First-principles data

SnZn4La2Ge3 (space group P-4m2), neutral germanium vacancy (5-fold site), supercell size: 30 atoms by GGA-PBEsol => density of states within about 0.4 eV of the Fermi level 0.320 states/eV per atom
MnSr2S2F2 (space group P-4m2), substitutional indium impurity at the manganese site, 1 out of 4 by r2SCANh (remark: doubtful: the moment doesn't fit the electron count, so bands are partly filled on this k-mesh) => computed widest gap near the Fermi level 1.629 eV, computed gap between filled and empty levels 0.000 eV, net spin moment of the cell 4.5 μB, largest spin moment on one atom 4.393 μB
Ni2Pt, (010)-oriented slab, roughly 11 angstroms thick by LDA => magnetic moment 0.58 μB per atom
Al2YbSi2 (space group P-3m1) by HISS => density of states within about 0.4 eV of the Fermi level 0.108 states/eV per atom
(010) Ge2Si5C surface (space group Cm), t_film = 9.2 Å by r²SCAN => surface energy 0.98 J/m²
platinum pernitride (PtN2), (001)-oriented slab, ca. 12 Å thick, outermost nitrogen exchanged for phosphorus by r²SCAN => work function 5.17 eV
(110) Zn3La2Ba surface (space group P4/mmm), t_film = 5.3 Å by r²SCAN => surface energy 0.72 J/m²
Ca3AuIn3Ge2 (space group P-62m) by GGA-PBEsol => density of states within about 0.2 eV of the Fermi level 0.210 states/eV per atom, shear modulus (Hill average) 40.76 GPa, Young's modulus (Hill average) 99.65 GPa, elastic constant C11 109.3 GPa, elastic constant C12 37.72 GPa, elastic constant C13 31.92 GPa